{"formula": "w-aluminium nitride", "case": "ruthenium replacing aluminum (Ru_Al), charge -2, spin 3/2, about C3v symmetry, nucleus: N with 3 Al at 1.81 to 1.82 Å and 1 Ru at 2.21 Å, 2.21 Å from the atom with the most spin, mean of 3 alike", "xc": "PBEsol on HSE06 geometries", "a_iso(¹⁴N) [MHz]": 3.44, "dipolar hyperfine coupling T of ¹⁴N (A∥ = A_iso + 2T) [MHz]": 0.81, "quadrupolar coupling constant CQ for nitrogen-14 [MHz]": 0.92, "N↑ − N↓ in the atom's Voronoi cell [electrons]": 0.120}